Simulation summary

formula; space group; theory; remark; net magnetization [μB/atom]
L10 TiRh; -; DFT-r2SCAN; the magnetic order is undecided; 0.0
Cu5Sn6Sb2; R-3m; r²SCAN+rVV10; -; 0.0
NaCdZn2AlSe5; P2_12_12_1; DFT-r2SCAN; -; 0.0
KNaBa4As2O; I4/mcm; r²SCAN+rVV10; -; 0.0
VO(NO3)3; P2_1/c; r²SCAN+rVV10; -; 0.0
Sr3PtTi2O9; P-3c1; DFT-r2SCAN; -; 0.0
CoTi2Ta2NbO12; Cmm2; DFT-r2SCAN; -; 0.0
BaSrRu2Rh2As4; P-4m2; DFT-r2SCAN; -; 0.0
AgInSe2; R-3m; DFT-r2SCAN; -; 0.0
Ta10NbPd; Cmmm; DFT-r2SCAN; -; 0.0
NiFe2AsTe2; Pm; DFT-r2SCAN; -; 0.1
RbV7O16; P1; DFT-r2SCAN; the magnetic order is undecided; 0.0
Ca2Y4Ir4Ge3Si3; Cm; DFT-r2SCAN; -; 0.0
Hf6Pt7Ge3As4; R3; DFT-PBEsol; -; 0.0
PbYBi10OSe8; Cm; r²SCAN+rVV10; -; 0.0
Hf2Au; P6_3/mmc; DFT-r2SCAN; -; 0.0
NaInS2; R-3m; r²SCAN+rVV10; -; 0.0
Ti8Ru13Ge7; R3m; DFT-r2SCAN; the magnetic order is undecided; 0.1
AcSCl; R-3m; r²SCAN+rVV10; -; 0.0
GaClF2; P2_1/c; r²SCAN+rVV10; -; 0.0
GaOF; Pnma; optB86b-vdW; -; 0.0
KCuS4; C2/c; DFT-HSE06; -; 0.0
KSc3Te4; P-3m1; r²SCAN+rVV10; -; 0.0
hafnium diarsenide; Pnma; DFT-r2SCAN; -; 0.0
AgNb2F12; P-1; r²SCAN+rVV10; -; 0.0
calcite calcium carbonate; R-3c; r²SCAN+rVV10; -; 0.0
CsLi2Au4; P4/mmm; DFT-PBEsol; -; 0.0
ThSn2S4; I4/mmm; HSE06+D3; -; 0.0
Ba2Os2Cu4P5; I4/mmm; DFT-r2SCAN; -; 0.0
vanadyl arsenate; P4_2/mbc; r²SCAN+rVV10; -; 0.0
Ta9S; P4/mmm; r²SCAN+rVV10; -; 0.0
Hf2GaAl; C2/m; DFT-r2SCAN; -; 0.0